First-principles data

Compound  Symmetry  Case  Functional  Remark  Substitution energy E_sub [eV]
CaRuNiSi2  I-4m2  Zr substituting for Ca, 1 in 5  r²SCAN  -  -0.14
Cu4Mg3Zr  R-3m  Ti-on-Zr substitution, 1/4 substitution  rev-vdW-DF2  doubtful: it includes the strain energy of another functional's geometry  0.36
AlCo2Si2  P-3m1  Li-on-Co substitution, 1/12 substitution  GGA-PBEsol  -  1.57
Cu2Se4SiZn  Pmn21  Pb-on-Si substitution, 1/4 substitution  r2SCAN+rVV10+SOC  doubtful: it includes the strain energy of another functional's geometry  1.17